DFT results

Formula	Symmetry	System	Theory	Remark	Result
aluminium nitride (AlN)	-	Al-on-N antisite, charge +3, spin 1/2, about C1 symmetry, nucleus: N with 4 Al at 1.87 to 1.92 Å, 2.8 Å from the atom with the most spin	HSE06	this charge is never the stable one	isotropic hyperfine parameter A$_{iso}$ of ¹⁴N 21.0 MHz; b(¹⁴N) in A∥ = a + 2b 2.87 MHz; quadrupolar coupling constant C$_Q$ for nitrogen-14 0.37 MHz; electric field gradient asymmetry parameter 0.37; net spin within the atom's Voronoi cell 0.059 electrons; s contribution to the site's PAW-sphere spin magnetisation 0.007 electrons
amorphous In-Ga-Zn oxide (In:Ga:Zn = 5:1:6)	-	O atom (bonded to 2 In and 2 Zn at 1.98 to 2.47 Å), defect-free, quenched sample 1	HSE06 on r2SCAN geometries	such values missed their lab check; a learned potential made the glass; the sign means little, as η is near 1	oxygen-17 quadrupolar coupling C_Q 2.45 MHz
tetragonal P42/nmc HfO$_2$ with Ga and Ta substituting 12.5% and 12.5% of the cations, respectively	-	0 GPa, Hf$_{24}$Ga$_4$Ta$_4$O$_{64}$ quasirandom supercell, single configuration	PBEsol	the same calculation in r2SCAN+rVV10 missed its lab check; the tetragonal cell is distorted, and is tetragonal only on average; the cell is held, and may deform if free; functionals disagree widely	average clamped static dielectric constant 55.2; lowest principal low-frequency permittivity at constant strain, electronic plus ionic 19.0; ε$_2$^S (static, ε$_1$^S ≤ ε$_2$^S ≤ ε$_3$^S, principal values) 59.7; maximum principal value of the clamped static dielectric tensor (constant strain) 86.8
interstitial H in amorphous Ga-Zn oxide (Ga:Zn = 5:1)	-	174-atom sample no. 2	r2SCAN + transition-state theory	a learned potential made the glass; not checked against measurements	isotope ratio of diffusion coefficients D$_H$/D$_D$ at T = 100 °C 1.2; isotope ratio of diffusion coefficients D$_H$/D$_D$ at T = 200 °C 1.2; isotope ratio of diffusion coefficients D$_H$/D$_D$ at T = 300 °C 1.2; isotope ratio of diffusion coefficients D$_H$/D$_D$ at T = 400 °C 1.2
otherwise H-passivated Si(110) surface	-	reaction GeH3C4H9(g) → GeH2C4H9* + H* (dissociative adsorption) at two bonded surface atoms (bare Si and bare Si), 1.25 nm² supercell	HSE06-D3(BJ)//r2SCAN+rVV10 with a CCSD(T) cluster correction	not checked against measurements; other bonds change too; the product isn't quite the equation's	reaction energy ΔE, separated reactants → product -1.25 eV
CaIn	I4/mmm	r2SCAN structure	r2SCAN + Boltzmann transport with a constant mean free path	this method missed its lab check; so anisotropic that a polycrystal's value can lie far from the mean	295 K Hall concentration (unsigned, from the mean Hall coefficient) 2.15 ×10²² cm⁻³; carrier Hall mobility normalised to a mean free path of 1 nm at 295 K 1.41 cm² V⁻¹ s⁻¹
gas-phase reaction Zn(OEt)2 → Zn(OEt) + OEt	-	-	a collision-limit estimate on ωB97M-V//PBE0-D3(BJ)	not checked against measurements	upper-bound log10 k(p→∞) at 200 °C, with k in s⁻¹ -18.0; upper-bound log10 k(p→∞) at 300 °C, with k in s⁻¹ -11.3; upper-bound log10 k(p→∞) at 400 °C, with k in s⁻¹ -6.6
amorphous InGaZnO$_4$ with a low mass density of 5.24 g cm⁻³	-	O atom (bonded to 1 Ga and 3 Zn; 3.07 Å from the defect) at an O vacancy holding one H (charge +1; as H on metal; the missing O was bonded to 1 Ga and 2 Zn; nearest metals Ga at 1.6 Å, Zn at 2.0 Å, Zn at 2.1 Å, Zn at 3.4 Å and Ga at 3.6 Å)	r2SCAN	not checked against measurements; a learned potential made the glass; without the cell's charged background, about 0.2 eV higher per unit of positive charge; with the core hole its sign may differ	O 1s binding energy shift in the initial-state approximation, relative to the O mean in the pristine film 0.41 eV; defect-induced initial-state shift in the O 1s binding energy of the same atom 0.13 eV
MoCl5 adsorbed on bare Ge(100), with buckled dimers (p(2×2))	-	coverage 0.78 per nm², intact	r2SCAN+rVV10	-	energy cost of deforming the surface to its adsorbed geometry 1.24 eV; adsorbate strain energy (distortion/interaction analysis) 2.02 eV; interaction energy between the distorted adsorbate and distorted surface -6.61 eV; non-local van der Waals contribution to the adsorption energy -0.54 eV; ΔZPE_ads 0.01 eV; ω$_{max}$ of the adsorbate (harmonic) 391 cm^-1
the transition state of the gas-phase silylation AlF3 + SiH4 → Al(SiH3)F2 + HF	-	singlet path	ωB97X-D3(BJ)	-	bond-forming H···F distance 1.09 angstrom; MBO of the forming H–F bond 0.55
gaseous BCl(OEt)⁻	-	singlet, in loosely held pieces, anion of: chloro(ethoxo)boron	ωB97X-D3(BJ)	-	interatomic distance d(B-Cl) 5.913 angstrom; interatomic distance d(B-O) 1.262 angstrom
H$_2$S(ads) on clean Cu(100)	-	molecular adsorbate, areal density 0.99 nm⁻²	r2SCAN+rVV10	-	energy cost of deforming the surface to its adsorbed geometry 0.04 eV; adsorbate strain energy (distortion/interaction analysis) 0.00 eV; interaction energy between the distorted adsorbate and distorted surface -0.71 eV; non-local van der Waals contribution to the adsorption energy -0.19 eV; ΔZPE_ads 0.05 eV; ω$_{max}$ of the adsorbate (harmonic) 2619 cm^-1
Ir	Fm-3m	B step (close-packed, with a triangular microfacet) on the (111) surface, unreconstructed, one layer high, from the vicinal (221) surface with terraces 7.8 Å wide	RPBE on rescaled PBEsol geometries	the same calculation in r2SCAN+rVV10 missed its lab check	ledge formation energy per edge repeat unit 527 meV; step energy per unit length 191.7 meV/Å
molybdenum monophosphide (MoP)	P$\bar{6}$m2	suspended 1.58 nm diameter [2$\bar{1}$$\bar{1}$0]-oriented nanowire, longitudinal transport at 300 K, one 44-atom Mo$_{22}$P$_{22}$ unit per period	PBEsol + non-self-consistent spin-orbit coupling on rescaled r2SCAN geometries	not checked against measurements; functionals differ widely on its moments; the k-mesh may miscount a channel	ballistic conductance G with a rigid -0.2 eV shift of the Fermi level 9.69 G₀; ballistic conductance G with a rigid -0.1 eV shift of the Fermi level 9.77 G₀; ballistic conductance G with a rigid +0.1 eV shift of the Fermi level 12.0 G₀; ballistic conductance G with a rigid +0.2 eV shift of the Fermi level 10.3 G₀
gaseous bis(acetylacetonato)tin (Sn(acac)2)	-	Sn atom (bonded to 4 O), isolated molecule	HSE06 ΔSCF on r2SCAN+rVV10 geometries	-	core-level Sn 3d5/2 binding-energy shift (relative to Sn bonded to 4 C in gaseous SnMe4) 0.74 eV
amorphous Ga-Zn-O with Ga:Zn = 1:5	-	Ga atom (with a share of the trapped electrons; neighbours O at 1.84, 1.89 and 1.96 Å; nearest metal Zn at 2.35 Å; 3.86 Å from the defect) at interstitial H (charge -1; as a hydroxyl; nearest metals Zn at 2.4 Å, Zn at 2.4 Å, Zn at 2.4 Å, Ga at 2.9 Å and Zn at 2.9 Å)	HSE06 on r2SCAN geometries	such values missed their lab check; a learned potential made the glass; metals trap two of the electrons, and in HSE06 such forms are almost never as stable as charge +1	C_Q (e²qQ/h) of ⁷¹Ga -26.8 MHz; quadrupolar asymmetry parameter η$_Q$ 0.49